Simulation summary

Crystal & System & Functional & Si-C distance (bond to the leaving group) [Å] & Magnitude of the imaginary frequency [cm-1] & Si-O distance (forming bond) [Å] & Angle between the forming bond and the bond to the leaving group [degrees] \\
\hline
second transition state in the aqueous cleavage of the Si-C bond of Si(OSiH3)3-CH3 (a cluster model of a low-k organosilicate) by NH2O⁻ & 3 further explicit waters, etchant at 1 mol/L, associative path; at this point: Si-O forms & B3LYP-D4/C-PCM & 1.903 & 96 & 2.397 & 179 \\